- Fe5Al3 (Im-3m): r2SCAN density 6.04 g/cm³, energy above competing phases 101 meV/atom, cohesive energy 4.40 eV/atom, states at Fermi level 0.80 per eV per atom
- BaO7Si3 (#40), H_{i} defect: the study of a defect in DD-RSH-CAM (with r2SCAN's lattice and size correction) defect's donor level by DD-RSH-CAM, below the conduction-band bottom 2.81 eV, defect's acceptor level by DD-RSH-CAM, above the valence-band top 6.59 eV, defect's deepest level by DD-RSH-CAM, from the nearer band edge 2.81 eV, formation energy of interstitial H⁺ at the valence-band top, from H2 gas, by DD-RSH-CAM -4.58 eV
- Nb2VAl (Fm-3m): r2SCAN+rVV10 density 6.74 g/cm³, cohesive energy 5.62 eV/atom, states at Fermi level 0.71 per eV per atom
- Cd8GdHg22LiS32 (#111): r2SCAN+rVV10 energy above competing phases 52 meV/atom
- Ca3H9La (#164): DD-r2SCANH with spin-orbit coupling calculated band gap 2.33 eV
- AgCsLa2Te4 (#14): r2SCAN+rVV10 volume 38.0 Å³ per atom
- NaPd2Pt6Si6 (#35), He_{i} defect: r2SCAN change of the cell's net moment with one He atom added 0.00 μB
- Ca8Ge15HgO40 (#1): r2SCANh net magnetic moment 0.00 μB per atom
- La5Nd3O12 (#199): HSE06 density 6.14 g/cm³, energy above competing phases 0 meV/atom
- AlO5Sr2Y (#74), (121) facet: r2SCAN surface energy 1.05 J/m²
- ScCo2NiB (P4/mmm): r2SCAN density 6.63 g/cm³, energy above competing phases 83 meV/atom, states at Fermi level 0.13 per eV per atom
- B9HgMo9 (#74): r2SCAN volume 11.0 Å³ per atom
- Pa2Ni9P (Immm), interstitial He: r2SCAN binding energy of one added He atom -2.25 eV, volume that one added He atom takes up 5.2 Å³, change of the cell's net moment with one He atom added 0.00 μB
- trihafnium tetranitride (#139): r2SCAN shear modulus 154 GPa, Young's modulus 381 GPa
- BeMoN2 (R3m), (10-11) surface: r2SCAN (remark: may be polar) surface energy 2.43 J/m²
- Hf5InLa3S10Se3 (#12): r2SCAN bulk modulus 50 GPa
- Cu3Cr2IrO6 (C2/m): r2SCAN+U density 7.15 g/cm³, energy above competing phases 59 meV/atom
- MgNaPSSn (#186): r2SCAN+rVV10 bulk modulus 42 GPa
- AlF7Zr (#14), (010) facet: r2SCAN surface energy 0.81 J/m²
- silver metaantimonate (#167): r2SCAN shear modulus 87 GPa, Young's modulus 225 GPa
- Ti3PdPt3AlGe4 (R3m): r2SCAN formation energy -0.81 eV per atom
- CsLuO2 (#194): the study of doping limits (r2SCAN, against HSE06's band edges) p-type doping limit above the valence-band top 0.32 eV, n-type doping limit below the conduction-band bottom 1.27 eV
- Sb2ScY (#166): r2SCAN+rVV10 formation energy -1.25 eV per atom
- Mg4InAsTe4 (Cmc21): a search for surface states (r2SCAN) (remark: may differ on a face or cut of like energy) calculated reach of empty surface states into the gap 0.00 eV, calculated reach of filled surface states into the gap 0.00 eV, calculated part of the gap that surface states fill 0.00 eV